Simulation summary

C21H14BrClN2 (P-1) was studied in r²SCAN+rVV10, where its C 2p orbital occupancy per atom equals 2.8, its occupied C 2p band centre relative to the VBM equals -4.91 eV, its H 1s orbital occupancy per atom equals 0.7, its occupied H 1s band centre relative to the VBM equals -6.03 eV, its N 2p orbital occupancy per atom equals 3.2 and its occupied N 2p band centre relative to the VBM equals -4.69 eV. Within r²SCAN+rVV10, Ba2MgIn2As4 (C2/m) is found to have a Ba 5p orbital occupancy per atom of 6.0, an occupied Ba 5p band centre relative to the VBM of -14.04 eV, an In 5s orbital occupancy per atom of 1.1, an occupied In 5s band centre relative to the VBM of -6.67 eV, an In 5p orbital occupancy per atom of 1.8 and an As 4s orbital occupancy per atom of 1.7. Ag2GeTeS2 (Imm2) was studied in r²SCAN+rVV10, where its Ag 4d orbital occupancy per atom equals 9.8, its occupied Ag 4d band centre relative to the VBM equals -3.63 eV, its Ge 4s orbital occupancy per atom equals 1.3, its occupied Ge 4s band centre relative to the VBM equals -10.28 eV, its Ge 4p orbital occupancy per atom equals 2.3 and its Te 5s orbital occupancy per atom equals 1.8. AuAlSn (C2/m) was studied in DFT (r2SCAN), where its Au 5d orbital occupancy per atom equals 9.5, its DOS-weighted average of E − EF over occupied Au 5d states equals -5.70 eV, its Al 3p orbital occupancy per atom equals 2.2, its DOS-weighted average of E − EF over occupied Al 3p states equals -4.42 eV, its Sn 5s orbital occupancy per atom equals 1.6 and its DOS-weighted average of E − EF over occupied Sn 5s states equals -6.71 eV. Ti4VP6O24 (R-3) was studied in r²SCAN+U, where its O 2p orbital occupancy per atom equals 5.0 and its occupied O 2p band centre relative to the VBM equals -4.86 eV. Pb2BrCl3 (P3m1) was studied in r²SCAN+rVV10, where its Pb 6s orbital occupancy per atom equals 2.0, its occupied Pb 6s band centre relative to the VBM equals -6.04 eV, its Pb 6p orbital occupancy per atom equals 1.3, its Br 4p orbital occupancy per atom equals 5.4, its occupied Br 4p band centre relative to the VBM equals -1.39 eV and its Cl 3p orbital occupancy per atom equals 5.5. Within DFT (r2SCAN), Ta4SiC2P (P-6m2) is found to have a Ta 5d orbital occupancy per atom of 4.0, a DOS-weighted average of E − EF over occupied Ta 5d states of -4.10 eV, a Si 3p orbital occupancy per atom of 2.9, a DOS-weighted average of E − EF over occupied Si 3p states of -3.48 eV, a C 2p orbital occupancy per atom of 3.3 and a DOS-weighted average of E − EF over occupied C 2p states of -5.25 eV. TlAgNpCl6 (P-31c) was studied in r²SCAN+U, where its Np 5f orbital occupancy per atom equals 3.8, its occupied Np 5f band centre relative to the VBM equals -1.58 eV, its Cl 3p orbital occupancy per atom equals 5.4 and its occupied Cl 3p band centre relative to the VBM equals -2.49 eV. Within DFT (r2SCAN), AuNb2Ti (P4/mmm) is found to have a Ti 3d orbital occupancy per atom of 2.8, a DOS-weighted average of E − EF over occupied Ti 3d states of -1.53 eV, a Nb 4d orbital occupancy per atom of 4.4, a DOS-weighted average of E − EF over occupied Nb 4d states of -1.76 eV, an Au 5d orbital occupancy per atom of 9.4 and a DOS-weighted average of E − EF over occupied Au 5d states of -5.42 eV. Within DFT (r2SCAN), SrPdO5As (C2/c) is found to have an O 2p orbital occupancy per atom of 5.0 and an occupied O 2p band centre relative to the VBM of -2.98 eV. La2PdPt3Ge4 (P-4m2) was studied in DFT (r2SCAN), where its Pt 5d orbital occupancy per atom equals 8.9, its DOS-weighted average of E − EF over occupied Pt 5d states equals -3.97 eV, its Ge 4s orbital occupancy per atom equals 1.4, its DOS-weighted average of E − EF over occupied Ge 4s states equals -9.12 eV, its Ge 4p orbital occupancy per atom equals 2.8 and its DOS-weighted average of E − EF over occupied Ge 4p states equals -3.61 eV. PbSe (P63/mmc) was studied in r²SCAN+rVV10, where its Pb 6s orbital occupancy per atom equals 1.9, its occupied Pb 6s band centre relative to the VBM equals -7.58 eV, its Pb 6p orbital occupancy per atom equals 1.6, its Se 4p orbital occupancy per atom equals 4.6 and its occupied Se 4p band centre relative to the VBM equals -2.31 eV. Within r²SCAN+rVV10, C20H22N4O6 (P-1) is found to have a N 2p orbital occupancy per atom of 2.7 and an occupied N 2p band centre relative to the VBM of -5.78 eV. CrEr3S6 (Pnnm) was studied in DFT (r2SCAN), where its Er 5d orbital occupancy per atom equals 1.9, its Cr 3d orbital occupancy per atom equals 4.7, its occupied Cr 3d band centre relative to the VBM equals -2.16 eV, its S 3p orbital occupancy per atom equals 4.7 and its occupied S 3p band centre relative to the VBM equals -2.77 eV. Within DFT (r2SCAN), Cu4Ni2Ca (I4/mmm) is found to have a Ni 3d orbital occupancy per atom of 9.0, a DOS-weighted average of E − EF over occupied Ni 3d states of -1.45 eV, a Cu 3d orbital occupancy per atom of 9.8 and a DOS-weighted average of E − EF over occupied Cu 3d states of -3.01 eV. Within r²SCAN+rVV10, Cr4MnZnTe8 (F-43m) is found to have a Te 5s orbital occupancy per atom of 1.8, an occupied Te 5s band centre relative to the VBM of -11.62 eV, a Te 5p orbital occupancy per atom of 4.6 and an occupied Te 5p band centre relative to the VBM of -3.18 eV.